Calculated properties

[HSE] ordered Hf0.5Zr0.5O2 [Pc], H–W complex (H_{i}–W_{Hf}), ordered phase of the alloy, minimum-energy defect configuration at each q (remark: not checked against measurements): relaxation volume (charge +1, Fermi level at the valence band top) = -0.8 Å³, relaxation volume (charge +1, Fermi level at the conduction band bottom) = 0.9 Å³
[transition-state theory with Eckart tunneling on ωB97M-V//ωB97X-D3(BJ)] the gas-phase abstraction Co(tmeda)Cl2 + H → Co(CH3N(CH3)CH2CHN(CH3)CH3)Cl2 + H2, tmeda: tetramethylethylenediamine (remark: not checked against measurements; spin-contaminated; part of the path wasn't followed, so the barrier may be higher): log10 of the rate constant in cm³ molecule⁻¹ s⁻¹ (100 °C, high-pressure limit) = -16.7, log10 of the rate constant in cm³ molecule⁻¹ s⁻¹ (200 °C, high-pressure limit) = -15.5, log10 of the rate constant in cm³ molecule⁻¹ s⁻¹ (300 °C, high-pressure limit) = -14.6, log10 of the rate constant in cm³ molecule⁻¹ s⁻¹ (400 °C, high-pressure limit) = -14.0
[r²SCAN+rVV10//rev-vdW-DF2] an adlayer of atomic C on Si-terminated hexagonal MoSi2(10-11), 1.07 nm² cell (remark: not checked against measurements; the surface itself rearranges): mean formation energy per adsorbate (3.7 per nm², against CH4(g) and H2(g)) = 1.97 eV, mean formation energy per adsorbate (5.6 per nm², against CH4(g) and H2(g)) = 2.03 eV, mean formation energy per adsorbate (7.5 per nm², against CH4(g) and H2(g)) = 2.15 eV, mean formation energy per adsorbate (10.3 per nm², against CH4(g) and H2(g)) = 2.37 eV, mean formation energy per adsorbate (11.2 per nm², against CH4(g) and H2(g)) = 2.41 eV
[rev-vdW-DF2] clean (-111) surface of monoclinic HfO2, ordered monolayer of the carboxylic acid C3H6O2 (R-COOH → RCOO* + H*, R = ethyl, H* on a surface anion), Γ = 2.29 molecules nm⁻², 1/cell (remark: this kind of calculation missed its lab check; such changes were mostly too negative): change in work function on coating (the step in the vacuum level, with no band bending) = -1.42 eV
[transition-state theory on r²SCAN+rVV10] amorphous SiCN:H dielectric whose H atomic fraction is 21% (represented by Si46N32C26H28), one H2 molecule, at the bottleneck of one cell, ring of 11 Si, 5 C and 6 N atoms, centered 1.87 Å from the nearest atom of the unperturbed glass, shortest contact H–H 1.88 Å (remark: not checked against measurements; the glass is a bond-switching model; for the intact gas, which may also react with the glass; uncertain by an order of magnitude or more; a real film may be far more permeable): log10 of the permeability in mol/(m s Pa) (that cell's, dilute gas, 25 °C) = -18.3, log10 of the permeability in mol/(m s Pa) (that cell's, dilute gas, 200 °C) = -16.3, log10 of the permeability in mol/(m s Pa) (that cell's, dilute gas, 400 °C) = -15.3
[RPBE//rev-vdW-DF2] the reaction N2H4* → 2 NH2* on Ru(0001) precovered with 1.3 PhEt per nm², 1.59 nm² cell, PhEt: ethylbenzene (remark: any barrier to entering the layer is left out): energy of the transition state relative to the gas-phase reactant = -0.05 eV
[r²SCAN+rVV10//rev-vdW-DF2] the reaction cyclo[CH2CH2CH2CHCH]* → cyclo[CH2CH2CHCHCH]* + H* on Ni(111) (remark: not checked against measurements): reaction energy (each species adsorbed separately) = -0.11 eV
[PBEsol ΔSCF on r²SCAN+rVV10 geometries] InGaZnO4 (amorphous, bare surface), surface O atom (bonded to Ga, and to C of the adsorbate; 0.1 Å above the adsorbate-free surface's top heavy atom) beside intact adsorbed hexafluorobutadiene, at a coverage of 0.86/nm² (remark: its lab check passed, but had no case like this; one small patch, and a learned potential made the glass; a bond of the surface opens): core-level O 1s binding energy (from the vacuum level of the adsorbate-free surface, calibrated to one measured line) = 537.83 eV, core-level O 1s binding-energy shift (relative to the substrate's own line) = 1.75 eV
[GGA-PBEsol] zinc-blende GeSi [F-43m], Hf on Si's site, ordered model, neutral (remark: from a small supercell, whose images affect the defect strongly): distance from Hf to Ge (the 4 nearest Ge) = 2.58 Å, stretching force constant between Hf and Ge (the 4 nearest Ge) = 8.8 eV/Å²
[r²SCAN] Pca21-phase ZrO2 doped with 6.25% La and 3.12% Ti (cation-site basis) and containing 1.56% compensating O vacancies (O-site basis), fully relaxed, single Zr29La2TiO63 SQS: mean static permittivity (at fixed strain) = 28.4, static permittivity along the long axis a (at fixed strain) = 23.5, static permittivity along b (at fixed strain) = 29.8, static permittivity along the polar axis c (at fixed strain) = 32.0
[r²SCAN+rVV10] Bi-doped polar orthorhombic Hf0.5Zr0.5O2 (Pca2₁) with Bi on 12.5% of cation sites and charge-compensating vacancies on 3.12% of O sites, fully relaxed at zero stress, one Hf14Zr14Bi4O62 special quasirandom structure, uniform switching path that exchanges the polar and spacer layers: volume per cation site (at the transition state) = 34.69 Å³, calculated band gap (at the transition state) = 3.00 eV
[HSE] 4H-SiC, native C interstitial, 4H polytype, charge -1, spin 1/2, about Cs symmetry, nucleus: C with 1 C at 1.43 Å and 3 Si at 1.78 to 2.03 Å, part of the defect, 1.43 Å from the atom with the most spin: isotropic ¹³C hyperfine coupling a = -6.49 MHz, axial ¹³C hyperfine coupling b (A∥ = a + 2b) = 11.4 MHz, net spin on the atom (in its Voronoi cell) = 0.088 electrons, net s spin on the atom (in its PAW sphere) = 0.001 electrons, net p spin on the atom (in its PAW sphere) = 0.050 electrons